Calculated properties

Calculations on AlMe3 adsorbed on bare monoclinic HfO2(001) (coverage 0.95 per nm², intact) with RPA@PBEsol//r2SCAN+rVV10 (remark: not checked against measurements; counts from the monomer, though the vapour can be largely dimers; the surface is metastable, as it has a lower form; at best metastable, as a reacted form is lower in r2SCAN+rVV10) yield an adsorption energy (negative if bound) of -2.12 eV.
Calculations on SiMe3(OEt) adsorbed on TiN(111), with a full layer of O in the places of the next N, and H on one O in three (coverage 1.08 per nm², intact) with rev-vdW-DF2 (remark: not checked against measurements; an idealized termination) yield an adsorption energy (negative if bound) of -0.92 eV.
Calculations on Zr(NMe2)4 adsorbed on bare NiAl(110) (coverage 1.08 per nm², intact) with r2SCAN+rVV10 (remark: this method missed its lab check) yield an adsorption energy (negative if bound) of -2.54 eV.
With rev-vdW-DF2, we obtain for F atom adsorbed on Mo(110) at a C precoverage of 10.7 nm⁻² (1.12 nm² cell) (remark: this method missed its lab check on clean surfaces; the surface itself rearranges; the layer rearranges into a lower form than its reference; may include a further rebuilding of the surface) an adsorption energy (negative if bound) of -5.68 eV and a change in adsorption energy from the clean surface (positive if weaker) of -0.49 eV.
With HSE06-D3//r2SCAN+rVV10, we obtain for AlCl3 adsorbed on Ge(100)-(2×1), with one H on each dimer atom (coverage 0.78 per nm², intact) (remark: not checked against measurements; counts from the monomer, though the vapour can be largely dimers) an adsorption energy (negative if bound) of -1.05 eV.
With r2SCAN+rVV10//rev-vdW-DF2, we obtain for AlH2(N(CH3)2)* on W(110) (remark: the same calculation in rev-vdW-DF2 missed its lab check) an adsorption energy (negative if bound) of -3.97 eV and a formation energy (against Al(s), CH4(g), NH3(g) and H2(g)) of -1.22 eV.
Calculations on atomic Cl adsorbed on Si(111), with one F on each top Si atom (coverage 0.87 per nm²) with rev-vdW-DF2//r2SCAN+rVV10 (remark: not checked against measurements; an idealized termination; a bond of the surface opens) yield an adsorption energy (negative if bound) of -1.67 eV and an adsorption energy (against half a free Cl2 molecule) of -0.26 eV.
Calculations on HF adsorbed on bare α-quartz SiO2(0001), closed by siloxane bridges (coverage 0.70 per nm², intact) with CCSD(T)-corrected RPA+rSE//r2SCAN+rVV10 (remark: not checked against measurements) yield an adsorption energy (negative if bound) of -0.20 eV.
With rev-vdW-DF2, we obtain for SiMeCl3 adsorbed on bare CoSi2(111), ending in a Si-Co-Si trilayer (coverage 0.91 per nm², intact) (remark: not checked against measurements; at best metastable, as a reacted form is lower in r2SCAN+rVV10) an adsorption energy (negative if bound) of -0.40 eV.
Calculations on Zn(C2H5)(acac) adsorbed on the Ir(111) surface (acac: acetylacetonate) with optB88-vdW//rev-vdW-DF2 (remark: the same calculation in rev-vdW-DF2 missed its lab check) yield an adsorption energy (negative if bound) of -2.51 eV and a formation energy (against Zn(s), CH4(g), H2O(g) and H2(g)) of 4.27 eV.
With ωB97M-V//r2SCAN+rVV10, we obtain for BrF3 adsorbate on a hydroxylated α-Al2O3(0001) surface with a bridging OH coverage of 15.3 per nm² (coverage 0.73 per nm², intact) (remark: not checked against measurements) an adsorption energy (negative if bound) of -1.21 eV.
Calculations on PhEt adsorbed on Ru(0001) (PhEt: ethylbenzene) with optB88-vdW//rev-vdW-DF2 (remark: the same calculation in rev-vdW-DF2 missed its lab check) yield an adsorption energy (negative if bound) of -2.38 eV and a formation energy (against CH4(g) and H2(g)) of 5.03 eV.
Calculations on BCl3 on hydroxylated wurtzite ZnO(0001) (5.6 bridging OH/nm²) (coverage 0.92 per nm², intact) with RPBE-D3//r2SCAN+rVV10 (remark: not checked against measurements; the slab has an unscreened polarization field; at best metastable, as a reacted form is lower in r2SCAN+rVV10; a bond of the surface opens) yield an adsorption energy (negative if bound) of -2.44 eV.
Calculations on RuCp2 adsorbed on bare rutile TiO2(110) (coverage 0.87 per nm², intact) with HSE06-D3//r2SCAN+rVV10 (remark: not checked against measurements; depends on the slab's thickness) yield an adsorption energy (negative if bound) of -1.01 eV.
With optB88-vdW//rev-vdW-DF2, we obtain for N2(ads) on CoAl(110) with Al/Co termination (remark: the same calculation in rev-vdW-DF2 missed its lab check) an adsorption energy (negative if bound) of -0.91 eV and a formation energy (against NH3(g) and H2(g)) of 0.64 eV.
Calculations on Hf(NMe2)4 adsorbed on bare β-Si3N4(0001) (coverage 0.67 per nm², intact) with r2SCAN+rVV10 (remark: not checked against measurements; partly dissociated, with a bond stretched by over 18%; the surface is metastable, as it has a lower form) yield an adsorption energy (negative if bound) of -8.63 eV.
With ωB97M-V//r2SCAN+rVV10, we obtain for Hf(NMe2)4 adsorbed on a free monolayer of WS2 (coverage 0.72 per nm², intact) (remark: not checked against measurements) an adsorption energy (negative if bound) of -0.87 eV.
Calculations on SiH2I2 adsorbed on hydroxylated bixbyite Y2O3(111) with 3.1 × 10¹⁴ bridging OH per cm² (coverage 0.52 per nm², intact) with ωB97M-V//r2SCAN+rVV10 (remark: not checked against measurements; at best metastable, as a reacted form is lower in r2SCAN+rVV10) yield an adsorption energy (negative if bound) of -1.89 eV.
With rev-vdW-DF2//r2SCAN+rVV10, we obtain for clean InP(110) with adsorbed Si2Cl6 (coverage 0.68 per nm², intact) (remark: the same calculation in r2SCAN+rVV10 missed its lab check; at best metastable, as a reacted form is lower in r2SCAN+rVV10) an adsorption energy (negative if bound) of -1.01 eV.
Calculations on BCl3 adsorbed on bare Si0.5Ge0.5(100), with buckled dimers (p(2×2)) (coverage 0.82 per nm², intact) with r2SCAN+rVV10 (remark: this method missed its lab check; one random arrangement of the alloy; at best metastable, as a reacted form is lower in r2SCAN+rVV10) yield an adsorption energy (negative if bound) of -0.43 eV.
Calculations on Cl* on hydroxylated m-ZrO2(001) at 7.5 bridging OH per nm² (coverage 0.93 per nm²) with RPBE-D3//r2SCAN+rVV10 (remark: not checked against measurements) yield an adsorption energy (negative if bound) of -1.06 eV and an adsorption energy (against half a free Cl2 molecule) of 0.23 eV.
With RPBE//rev-vdW-DF2, we obtain for Rh(acac)(CO)2 adsorbed on Si-terminated MnP-type RhSi(011) (axes b < a < c) (acac: acetylacetonate) (remark: the same calculation in rev-vdW-DF2 missed its lab check) an adsorption energy (negative if bound) of -0.91 eV and a formation energy (against Rh(s), CH4(g), H2O(g) and H2(g)) of 9.49 eV.
With ωB97M-V//r2SCAN+rVV10, we obtain for NH2 adsorbed on monolayer MoS2 (freestanding) (coverage 0.72 per nm², intact) (remark: not checked against measurements) an adsorption energy (negative if bound) of -0.17 eV.
With r2SCAN+rVV10, we obtain for clean RuAl(110) with adsorbed B2H6 (coverage 1.00 per nm², intact) (remark: this method missed its lab check; at best metastable, as a reacted form is lower in r2SCAN+rVV10) an adsorption energy (negative if bound) of -0.69 eV.
Calculations on iPr-dad adsorbed on Ni(111) (iPr-dad: 1,4-diisopropyl-1,4-diazabutadiene) with RPBE//rev-vdW-DF2 (remark: the same calculation in rev-vdW-DF2 missed its lab check) yield an adsorption energy (negative if bound) of -0.09 eV and a formation energy (against CH4(g), NH3(g) and H2(g)) of 9.51 eV.
Calculations on CH3C(CH2)CH3 adsorbed on Al-terminated γ-TiAl(110) with rev-vdW-DF2 (remark: this method missed its lab check) yield an adsorption energy (negative if bound) of -0.52 eV and a formation energy (against CH4(g) and H2(g)) of 2.77 eV.
With ωB97M-V//r2SCAN+rVV10, we obtain for clean Cu2O(111) with adsorbed TiCl4 (coverage 0.81 per nm², intact) (remark: not checked against measurements; distant slab atoms move, so it may depend on the cell's size; the surface is metastable, as it has a lower form) an adsorption energy (negative if bound) of -3.16 eV.
With optB88-vdW//rev-vdW-DF2, we obtain for CH2CHI on the (111) surface of rhodium (remark: the same calculation in rev-vdW-DF2 missed its lab check; some starts fell apart, so it may be short-lived) an adsorption energy (negative if bound) of -2.00 eV and a formation energy (against CH4(g), HI(g) and H2(g)) of 0.82 eV.
Calculations on H2 adsorbed on Si/Ti-terminated Ti5Si3(0001) with rev-vdW-DF2 (remark: this method missed its lab check; the program warned about an electronic state) yield an adsorption energy (negative if bound) of -0.38 eV.
Calculations on Ti(OiPr)4 adsorbed on bare bixbyite In2O3(111) (coverage 0.56 per nm², intact) with ωB97M-V//r2SCAN+rVV10 (remark: not checked against measurements) yield an adsorption energy (negative if bound) of -3.26 eV.
With r2SCAN+rVV10//rev-vdW-DF2, we obtain for SiH3CH3 on the (111) surface of copper (remark: the same calculation in rev-vdW-DF2 missed its lab check) an adsorption energy (negative if bound) of -0.75 eV and a formation energy (against CH4(g), SiH4(g) and H2(g)) of -0.49 eV.
Calculations on atomic O adsorbed on θ-TaN(0001), with a full layer of NH in the places of the next N (coverage 1.12 per nm²) with vdW-DF2 (remark: not checked against measurements; an idealized termination; a bond of the surface opens) yield an adsorption energy (negative if bound) of -6.14 eV and an adsorption energy (against half a free O2 molecule) of -3.45 eV.